DFT results

PdSn4Te4 (space group P-43m)
functional: r2SCAN+rVV10
bulk modulus K: 35 GPa

Hf6Pd16Ge7 (space group Fm-3m)
functional: LDA
bulk modulus K: 200 GPa

LaPd$_{2}$ (space group P-62m, #189)
functional: r²SCAN
bulk modulus K: 96 GPa

Ce$_{7}$Y$_{2}$Pt$_{2}$Pa$_{2}$O$_{24}$ (space group Immm, #71)
functional: r²SCAN
bulk modulus K: 196 GPa

MgNiInTaO$_{6}$ (space group R3, #146)
functional: r²SCAN
bulk modulus K: 180 GPa

GeSi$_{7}$ (space group P-43m, #215)
functional: r²SCAN
bulk modulus K: 94 GPa

RePt$_{3}$ (space group R-3m, #166)
functional: r²SCAN
bulk modulus K: 292 GPa

Cd14SiTe16 (space group I-42m)
functional: r2SCAN+rVV10
bulk modulus K: 35 GPa

MoTeF$_{10}$ (space group P2$_{1}$, #4)
functional: r2SCAN+rVV10
bulk modulus K: 13 GPa

Na$_{2}$Ti$_{4}$O$_{9}$ (space group P-3c1, #165)
functional: r2SCAN+rVV10
bulk modulus K: 117 GPa

Sr$_{2}$MgRuSi$_{2}$ (space group P4/nmm, #129)
functional: PBEsol
bulk modulus K: 52 GPa

ZnTiO$_{3}$ (space group Imma, #74)
functional: r²SCAN
bulk modulus K: 161 GPa